Simulation summary

slab model of the tetragonal HfO₂ (100) surface (P42/nmc, free-standing, 8 cation layers), indexed in a 3.6 × 3.6 × 5.2 Å basis, double-sided HCl adsorption, 3 per side per 37 Å² cell / r2SCAN+rVV10 (remark: not checked against measurements) / average bond length of surface Cl bonded to 1 cation: 2.46 Å / mean QTAIM charge of surface chlorine bonded to 1 cation: -0.66 e / avg. bond length of surface Cl (CN = 3): 2.77 Å / average net atomic charge (Bader) of surface chlorine with 3 cation neighbors: -0.70 e / avg. bond length of surface O (CN = 3): 2.08 Å / average net atomic charge (Bader) of surface oxygen with 3 cation neighbors: -1.30 e